{"formula": "CeLi2P2", "sg": "P-3m1", "xc": "RPA on RPBE's orbitals, for r2SCAN's lowest face", "surface formation energy calculated within the random-phase approximation (RPA) [J/m2]": 0.53}
{"formula": "AlB8Ta3", "sg": "P6/mmm", "case": "face: (1 0 4)", "xc": "a learned potential, on slabs that it relaxed and DFT didn't", "Wulff-averaged surface energy from slabs optimized by a machine learning interatomic potential without DFT relaxation [J/m2]": 1.97, "area fraction of the dominant facet family in the Wulff shape (MLIP-relaxed slabs, no DFT relaxation) [%]": 62, "flatness of the equilibrium crystal shape from slabs relaxed with a machine-learning potential rather than DFT": 1.9, "equilibrium crystal shape (ECS) elongation from MLFF-relaxed slabs without DFT relaxation": 1, "Wulff shape sphericity (MLIP-relaxed slabs, no DFT relaxation)": 0.87, "{104} contribution to the surface area of the equilibrium crystal shape (ECS), from slabs optimized with an ML potential rather than DFT [%]": 62}
{"formula": "Nb2PtAl3", "sg": "P63/mmc", "case": "(10-10) surface", "xc": "r2SCAN+rVV10", "E_vac − EF [eV]": 4.08}
{"formula": "SnGe7Te8", "sg": "R3m", "case": "interstitial Li", "xc": "a hydrogen-like model (on r2SCAN+rVV10's band mass)", "remark": "a hydrogen-like estimate", "EC − ED [eV]": 0.00, "ionisation energy of the defect's deepest level with respect to the closer band edge [eV]": 0.00}
{"formula": "Cu15CdGa4", "sg": "P4/mmm", "xc": "r2SCAN", "G [GPa]": 42, "modulus of elasticity in tension [GPa]": 115}
{"formula": "Ag8Cd4CoS4Se12Sn3", "sg": "Cm", "xc": "r2SCAN+rVV10", "ΔEf [eV/atom]": -0.35}
{"formula": "Mg3RhSn", "sg": "Cmcm", "case": "(130) surface plane", "xc": "r2SCAN", "surface energy per unit area [J/m2]": 0.93}
{"formula": "AgAsF6Se3", "sg": "C2/m", "case": "(131) surface plane", "xc": "r2SCAN+rVV10", "surface energy per unit area [J/m2]": 0.29}
{"formula": "Ag2S3", "sg": "Fdd2", "xc": "HSE06", "computed smallest direct band-gap energy Eg,dir [eV]": 2.23, "computed Eg^SOC [eV]": 2.21, "density [g/cc]": 4.04, "decomposition energy ΔEd (compound minus competing phases) [meV per atom]": 59}
{"formula": "MgN4Ti3", "sg": "Cmmm", "case": "face: (2 0 1), rich: N", "xc": "r2SCAN", "surface formation energy of the most stable termination of the (201) facet at the upper limit of the nitrogen chemical potential [J/m2]": 1.26, "WF of the (201) termination with the lowest surface energy at the N-rich chemical potential limit [eV]": 2.82}
{"formula": "Bi2CaPd3", "sg": "C2/m", "xc": "r2SCAN", "ΔEf [eV/atom]": -0.52}
{"formula": "Al2WZn", "sg": "P4/nmm", "xc": "PBEsol", "net magnetization [Bohr magnetons per atom]": 0.00}
{"formula": "Nb5Mo", "sg": "P4/mmm", "xc": "r2SCAN+rVV10", "net magnetization [Bohr magnetons per atom]": 0.00}
{"formula": "GaN8Zr7", "sg": "Fm-3m", "xc": "r2SCAN", "ΔEf [eV/atom]": -1.63}
{"formula": "Sc3MgN", "sg": "Pm-3m", "xc": "r2SCAN", "E_form of the lowest-energy stoichiometric antisite pair [eV]": 1.98}
{"formula": "Co4GaTi3", "sg": "R-3m", "case": "(11-20) surface plane", "xc": "r2SCAN", "DFT-r2SCAN OH adsorption energy [eV]": -2.02, "r²SCAN ΔE_ads(Cl) [eV]": -2.50, "E_ads(Cl) − E_ads(OH) (r²SCAN) [eV]": -0.473}
{"formula": "PdTi2V", "sg": "P4/mmm", "case": "(001) surface plane", "xc": "r2SCAN", "r²SCAN ΔE_ads(F) [eV]": -2.501}
{"formula": "SiSeS", "sg": "P21/c", "xc": "DD-r2SCANH with spin-orbit coupling", "computed bandgap [eV]": 4.20}
{"formula": "Zr3Ag4Zn2", "sg": "Cccm", "xc": "r2SCAN", "computed bandgap [eV]": 0.00}
{"formula": "HgSb4Te7", "sg": "P-3m1", "xc": "HSE06+D3", "density [g/cc]": 7.38, "decomposition energy ΔEd (compound minus competing phases) [meV per atom]": 16}
{"formula": "In2O6SnZn", "sg": "R3", "xc": "r2SCAN", "ΔEf [eV/atom]": -1.77}
{"formula": "Bi4Dy5Te", "sg": "I4/m", "xc": "r2SCAN+rVV10", "degree of elongation of the equilibrium particle shape": 1, "flatness of the Wulff polyhedron": 1.001, "Wulff-averaged surface energy [J/m2]": 0.68, "formation energy ΔEf for a 5 nm crystallite [eV/atom]": -1.046, "sphericity of the equilibrium crystal shape": 0.81}
{"formula": "Ge5Ti6", "sg": "Ibam", "case": "face: (0 1 0), rich: Ge", "xc": "r2SCAN", "surface formation energy of the most stable termination of the (010) facet at the upper limit of the germanium chemical potential [J/m2]": 1.08}
{"formula": "Zn2TiO4", "sg": "Imma", "case": "interstitial H", "xc": "the study of a defect in DD-RSH-CAM (with r2SCAN's lattice and size correction)", "DD-RSH-CAM defect formation energy of the +1 hydrogen interstitial at the valence band edge (relative to gaseous H2) [eV]": -2.31}
{"formula": "MgNTi3", "sg": "Pm-3m", "xc": "r2SCAN", "bulk modulus B [GPa]": 149}
{"formula": "CuIn2Li2", "sg": "R-3m", "case": "(0001) surface plane", "xc": "r2SCAN", "E_vac − EF [eV]": 2.55}
{"formula": "Li3P2Sr", "sg": "C2/m", "xc": "r2SCAN", "ΔEf [eV/atom]": -0.96}
{"formula": "CuIn2S3I", "sg": "Cm", "xc": "HSE06", "computed bandgap [eV]": 1.52}
{"formula": "CdCu2SSe3Sn", "sg": "Cm", "case": "(001) surface plane", "xc": "r2SCAN", "surface energy per unit area [J/m2]": 0.28}
{"formula": "C6H4B2O4", "sg": "Pbca", "xc": "r2SCAN+rVV10", "bulk modulus B [GPa]": 12}
{"formula": "TaSb3O7", "sg": "C2221", "xc": "HSE06", "mean atomic volume [Å3/atom]": 15.0}
{"formula": "Bi3SbTe6", "sg": "P21/m", "case": "bismuth on the antimony site (Bi(Sb))", "xc": "the study of a defect in HSE06 (with r2SCAN+rVV10's lattice and size correction)", "HSE06 donor ionization energy [eV]": 0.94, "deepest defect energy level above the VBM or below the CBM, whichever is closer (DFT-HSE06) [eV]": 0.02}